{"formula": "Sc₂AuIn", "sg": "P4/mmm, No. 123", "case": "P = 1 GPa", "xc": "GGA-PBEsol", "density of states within about 0.2 eV of the Fermi level [states/eV per atom]": 0.795}
{"formula": "BeGaAlSe4", "sg": "I-4", "case": "+1.6% biaxial strain in the (001) plane", "xc": "PET-OMAD-S (machine-learned potential)", "volume [Å³/atom]": 22.3}
{"formula": "rutile HfO2", "sg": "P42/mnm", "case": "+2% biaxial strain in the (001) plane", "xc": "TM", "theoretical band gap [eV]": 3.86, "experiment": "unstrained HfO2 (amorphous): band gap 5.7 eV (electron energy loss spectroscopy)"}
{"formula": "NiSc₂O", "sg": "R3m, No. 160", "xc": "r²SCAN", "lowest optical phonon at the zone centre (negative if imaginary) [cm⁻¹]": 143.1}
{"formula": "AuZn₃", "sg": "Pm3̄m, No. 221", "xc": "HISS", "remark": "without LO-TO splitting", "highest zone-center phonon [cm-1]": 178}
{"formula": "SrCa₂O₃", "sg": "Immm, No. 71", "xc": "GGA-PBEsol", "volume [Å³/atom]": 15.5}
{"formula": "Pt₂PdCu₃", "sg": "P4/mmm, No. 123", "xc": "EAM (force field)", "remark": "doubtful: it relaxed to a cell whose proportions differ from the given one's by over 8%", "volume [Å³/atom]": 13.0}
{"formula": "HfTi₂FeOs₂Al₆", "sg": "Imm2, No. 44", "xc": "GGA-PBEsol", "remark": "doubtful", "electron effective mass [m_e]": 0.36}